Calculated properties

TaB2 [P6/mmm], Ru migration by the interstitial mechanism
functional: PBEsol on r2SCAN geometries
remark: not checked against measurements
migration barrier (within the (001) plane): 3.83 eV
upper bound on the migration barrier (in all three dimensions): 4.04 eV
solution energy at the highest saddle (against bulk Ru): 10.35 eV
energy of the true interstitial above the lowest form, where it takes a host atom's site: 3.64 eV
migration barrier as a true interstitial, never resting on a host atom's site: 0.19 eV

alpha-aluminium oxide, calcium–hydrogen defect pair (Ca_{Al}–Hᵢ), in its lowest form at each charge
functional: HSE06
remark: not checked against measurements
transition level above valence band (+1/0): 0.71 eV
pressure coefficient of the transition level's height above the valence band (+1/0): 2 meV/GPa
pressure coefficient of the transition level's depth below the conduction band (+1/0): 49 meV/GPa

otherwise H-covered Si(001)-2×1, band of the antisymmetric C-H stretch of CH3 bonded to Si (2 modes per cell) at the reacting site after the step SiH3CH3(g) → SiH3* + CH3* (at the two atoms of one dimer (bare Si and bare Si)), 2.4 nm² cell
functional: rev-vdW-DF2
remark: not checked against measurements; the product may have lower forms
infrared intensity (per cell, field normal to the surface): 0.2 km/mol

solid Fe(C6H12NS2)3 (C6H12NS2 has SMILES CCN(C(=S)[S-])C(C)C), molecular crystal, space group P21/c, 4 formula units per primitive cell
functional: r2SCAN+rVV10//rev-vdW-DF2
remark: the same calculation in rev-vdW-DF2 missed its lab check on differences between like compounds
static sublimation energy (no vibrations): 213.8 kJ/mol
sublimation enthalpy at 298 K (estimated as the static energy minus 2RT): 208.9 kJ/mol

Ru segregated to the coincidence interface between Ir(111) and TiN(001), one solute atom per 1.02 nm², matched at 16:11 surface cells, rotated by 4.3°, TiN strained by 3.6% and 0.3%
functional: r2SCAN
remark: this method missed its lab check; an idealized interface, with no sites tried inside the TiN
Rice-Wang change in the work of separation per solute atom (negative if embrittling) (solute on the TiN fracture surface): 3.12 eV
change in the work of separation per area (solute on the TiN fracture surface): 0.49 J/m²

a-Ga-Zn-O (cation ratio Ga:Zn = 1:1), Zn atom (bonded to 4 O at 1.93 to 2.14 Å), defect-free, quenched sample 7
functional: r2SCAN
remark: such values missed their lab check; a learned potential made the glass
quadrupole coupling C_Q of ⁶⁷Zn: 28.0 MHz
field-gradient asymmetry η: 0.19

SiH₃SiH₂SiH₂* → SiH₂SiH₂* + SiH₃* on the Mo/Si-terminated tetragonal MoSi₂(110) surface
functional: harmonic transition-state theory on rev-vdW-DF2
remark: this method missed its lab check on barriers
log10 of the backward rate constant in s⁻¹ (300 °C, per site at unit coverages): 10.3

MeOH adsorbed on GaAs(100)-(2×2), ending in As-S pairs, coverage 0.78 per nm², intact
functional: HSE06-D3//r2SCAN+rVV10
remark: not checked against measurements
adsorption energy (negative if bound): -0.55 eV

cubic diamond (carbon), substitutional barium impurity (BaC), charge +2, 2 unpaired electrons, no free-carrier scattering
functional: HSE06 (partly with r2SCAN force constants) + T-matrix and Boltzmann transport
remark: the same calculation in r2SCAN missed its lab check on dopants that give free carriers; leaves out scattering by the defect's spin or reorientation; rough, as it's largely extrapolated to long waves; from a small supercell, whose images affect the defect strongly
lattice thermal conductivity at 300 K (1e21 defects/cm³): 81.8 W/(m K)

perovskite-phase BaTiO₃ with Y occupying 2 of the Ba sites and Al occupying 2 of the Ti sites in 8 formula units, one quasi-random cell, stress-free, space group Cm, pseudocubic axes a ≤ b ≤ c
functional: PBEsol
remark: the same calculation in PBEsol on the r2SCAN+rVV10 structure missed its lab check; its symmetry isn't settled
optical permittivity along a: 5.75
optical permittivity along b: 5.75
optical permittivity along c: 5.45

a-In-Ga-O (cation ratio In:Ga = 2:1), In atom (bonded to 6 O; 3.77 Å from the defect) at an O vacancy (charge +2; the missing O was bonded to 1 In and 2 Ga; nearest metals Ga at 2.1 Å, Ga at 2.2 Å, In at 2.3 Å, Ga at 3.2 Å and In at 3.5 Å)
functional: LAK on r2SCAN geometries
remark: such values missed their lab check, which had only other elements; a learned potential made the glass
quadrupole coupling C_Q of ¹¹⁵In: 177 MHz

homogeneous gas-phase protolytic reaction between TaH₂F₃ and H₂ producing TaH₃F₂ and HF
functional: r2SCAN-D4//ωB97X-D3(BJ)
remark: the same calculation in ωB97M-V missed its lab check on transition metals' reaction enthalpies
reaction enthalpy at 298 K: 175.8 kJ/mol

a-In-Zn-O (cation ratio In:Zn = 2:1), Zn atom (bonded to 4 O; 2.41 Å from the defect) at interstitial H (charge -1; as a hydroxyl; nearest metals Zn at 2.4 Å, In at 2.5 Å, Zn at 2.6 Å, In at 2.8 Å and In at 3.1 Å)
functional: r2SCAN
remark: not checked against measurements; a learned potential made the glass; metals trap two of the electrons, and in HSE06 such forms are almost never as stable as charge +1; includes a lasting rearrangement of the glass; without the cell's charged background, about 0.2 eV higher per unit of positive charge; with the core hole its sign may differ
initial-state Zn 1s binding-energy shift (relative to its element's mean in the defect-free film): 0.07 eV
initial-state Zn 1s binding-energy shift (relative to the same atom without the defect): 0.16 eV

a-In-Zn-O (cation ratio In:Zn = 1:3), nearest metal to an H on metal at an O vacancy holding one H (charge -1; with two electrons trapped on metals)
functional: LAK on r2SCAN geometries
remark: such values missed their lab check; a learned potential made the glass; most sites may ionize in a larger cell; some sites aren't minima in HSE06; some sites include a lasting rearrangement of the glass; most sites are probably less stable than at charge +1
size of the quadrupole coupling C_Q of ⁶⁷Zn (mean over 23 sites where that is Zn): 21.1 MHz
size of the quadrupole coupling C_Q of ⁶⁷Zn (lowest of 23 sites where that is Zn): 11.6 MHz
size of the quadrupole coupling C_Q of ⁶⁷Zn (highest of 23 sites where that is Zn): 34.7 MHz
scatter (1σ) of the size of the quadrupole coupling C_Q of ⁶⁷Zn (over 23 sites where that is Zn): 6.0 MHz

RuO2 [P42/mnm], interstitial P, most stable site, P next to 3 O, host Ru displaced off the lattice sites, P taken from PH3 with release of H2
functional: RPBE on rescaled r2SCAN geometries
remark: not checked against measurements; run without spin, though r2SCAN would give the crystal moments
solution energy (without zero-point energy): 0.33 eV
solution energy (with zero-point energy from r2SCAN): 0.22 eV

β-gallia [C2/m, #12], gold substitutional on gallium (AuGa), charge -1, spin 1/2, on the Ga site with 6 O at a mean 2.00 Å, about C1 symmetry, nucleus: Ga with 4 O at 1.80 to 1.86 Å, 3.37 Å from the atom with the most spin
functional: HSE06
quadrupole coupling eQVzz/h of ⁶⁹Ga: 20.5 MHz
field-gradient asymmetry η: 0.25
net spin on the atom (in its Voronoi cell): 0.004 electrons
net s spin on the atom (in its PAW sphere): 0.001 electrons
net p spin on the atom (in its PAW sphere): 0.002 electrons
net d spin on the atom (in its PAW sphere): 0.002 electrons

amorphous InGaZnO4 (cooled at 3 K/ps), O atom (bonded to 1 In and 2 Ga; 3.44 Å from the defect) at interstitial H (charge -1; as a hydroxyl; nearest metals Ga at 2.4 Å, Zn at 2.4 Å, In at 2.5 Å, In at 2.8 Å and Ga at 3.3 Å)
functional: r2SCAN
remark: such values missed their lab check; a learned potential made the glass; it may ionize in a larger cell; metals trap two of the electrons, and in HSE06 such forms are almost never as stable as charge +1; includes a lasting rearrangement of the glass
quadrupole coupling C_Q of ¹⁷O: 4.58 MHz
field-gradient asymmetry η: 0.56

monoclinic HfO₂(1̄11) hydroxylated to 2.3 terminal OH/nm² and 2.3 bridging OH/nm², reaction OH* + H2O2 → OOH* + H2O (surface group's replacement), 1.31 nm² cell
functional: r2SCAN+rVV10
remark: not checked against measurements; the reference surface relaxed to a lower form; the surface rearranged as it relaxed
reaction energy (from the separated reactants to the separated products): -0.27 eV
reaction energy (from the separated reactants to the separated products, at the best site found): -0.43 eV
reaction energy (from the separated reactants to the adsorbed products, before desorption): -1.40 eV
desorption energy of the gaseous product: 1.13 eV

HfZrO4 [Pc], C on O's site next to F on O's site, polar orthorhombic phase, Hf and Zr in alternate (001) planes, charge -2, spin 1/2, on the O site with 1 Hf and 2 Zr at a mean 2.11 Å and the O site with 2 Hf and 2 Zr at a mean 2.19 Å, about C1 symmetry, nucleus: Zr with 6 O at 2.11 to 2.43 Å and 1 F at 2.14 Å, with the most spin
functional: PBEsol on HSE06 geometries
remark: hardly checked against measurements for such a metal; much of the isotropic part may be the PAW potential's error; the isotropic part is numerically unsure by about 3 MHz; the orbital term is left out, and may be large; the isotropic part lacks core polarization
isotropic ⁹¹Zr hyperfine coupling a: 48.6 MHz

cyclo[C(CHCH3)CHCHCHCH] adsorbed on Ni-terminated δ-Ni2Si(100) (axes b < a < c) precovered with 15.3 Si per nm², 1.05 nm² cell
functional: optB88-vdW//rev-vdW-DF2
remark: the same calculation in rev-vdW-DF2 missed its lab check on clean surfaces
adsorption energy (negative if bound): -2.01 eV
change in adsorption energy from the clean surface (positive if weaker): 0.56 eV

V/o-Hf₀.₅Zr₀.₅O₂/V stack in short circuit ((001)-oriented Pca2_1 film, (110)-oriented metal), 8 cation planes thick, ordered alloy, bcc V strained to fit the film, abrupt single-domain model, polarization counted from cubic fluorite
functional: PBEsol on r2SCAN+rVV10 geometries
remark: not checked against measurements
out-of-plane electric field in the film (negative if it opposes the polarization): -2.0 MV/cm

homogeneous gas-phase protolytic reaction between Si(CH₃)₄ and PH₃ producing CH₃Si(CH₃)₂PH₂ and CH₄
functional: CCSD(T)//ωB97X-D3(BJ)
remark: the same calculation in ωB97M-V missed its lab check on activation energies
activation enthalpy at 298 K (from separated reactants, singlet path): 291.4 kJ/mol

Y₂Si₂O₇ glass, one Kr atom, at one cell's lowest site, centred 2 Å from the nearest atom of the undisturbed glass, closest contact Kr to O 2.89 Å
functional: r2SCAN on r2SCAN+rVV10 geometries
remark: not checked against measurements; a learned potential made the glass; bonds of the glass change
solution energy (from the free gas, negative if bound): 1.46 eV

an O vacancy near the interface of SiO2 on Si0.5Ge0.5(001) strained to Si, 0.4 Å into the amorphous SiO2 from interface 1, at a site bonded to 2 Si
functional: TASK
remark: one site in one model; one charge is only metastable; the same calculation in HSE06 missed its lab check
transition level above valence band of Si0.5Ge0.5 (+2/+1): -0.28 eV
transition level above valence band of Si0.5Ge0.5 (+2/0): -1.93 eV
transition level above valence band of Si0.5Ge0.5 (+1/0): -3.58 eV